DFT results

Na2Se4SiZn [I-42m, no. 121] by r²SCAN+rVV10, Reuss's bound at 300 K => Reuss bulk modulus at 300 K from dispersion-corrected r2SCAN 30 GPa
PrSbTe [P4/nmm, no. 129] by r²SCAN+rVV10, Reuss's bound at 300 K => Reuss bulk modulus at 300 K from dispersion-corrected r2SCAN 60.6 GPa